DFT results

TaTiNb4Ge4 in P4/m; PET-OMAD-S (machine-learned potential); Voigt–Reuss–Hill shear modulus 89.19 GPa; aggregate Young's modulus Y (VRH) 227.2 GPa; ω$_{max}$(Γ) of the simulation cell 299.0 cm⁻¹; excess enthalpy over a mechanical mixture of P4/mbm TiNb$_{2}$Ge$_{2}$ and P4/mbm TaNb$_{2}$Ge$_{2}$ -3.185 meV per atom; Poisson's ratio (Hill) 0.274; polycrystalline P-wave velocity 5.598 km/s
(010)-oriented W$_{3}$Mo$_{2}$Ni surface in No. 38, 9.7 Å film; DFT (PBEsol); WF 4.29 eV
(010)-oriented Ca$_{2}$CdAsBi surface in No. 36, 8.1 Å film; r2SCAN+D3(BJ)-ATM; surface formation energy 0.87 J/m2
Mg2LaY2 in Cmcm, (001) surface, 11.0 Å film; HSE12s; WF 3.36 eV
(100)-oriented CeCoGe surface in No. 129, 4.1 Å film; DFT (PBEsol); WF 2.94 eV
Ca$_{2}$Au$_{3}$Zn$_{4}$Al in No. 115, neutral antisite aluminum on the gold sublattice (5-fold site), 30-atom cell; r2SCAN+SOC; average DOS within approximately ±0.4 eV of the Fermi level 0.405 states/eV per atom
GeSi$_{4}$ in No. 141; DFT (r2SCAN); enthalpy of formation 0.01 eV/atom
(100)-oriented CaRh$_{2}$GaSi surface in No. 129, 6.2 Å film; HISS; average DOS within approximately ±0.2 eV of the Fermi level 0.367 states/eV per atom